Computed values

We ran scalar-relativistic r2SCAN on an isolated pair of neutral C and Pd atoms (lowest electronic state found, relative to the separate atoms) (remark: not checked against measurements) and found that its energy relative to the separated atoms at R = 0.45 Å is 770.2 eV, its energy relative to the separated atoms at R = 0.5 Å is 574.6 eV, its energy relative to the separated atoms at R = 0.6 Å is 325.6 eV, its energy relative to the separated atoms at R = 0.7 Å is 179.5 eV, its energy relative to the separated atoms at R = 0.8 Å is 98.42 eV and its energy relative to the separated atoms at R = 0.9 Å is 53.90 eV.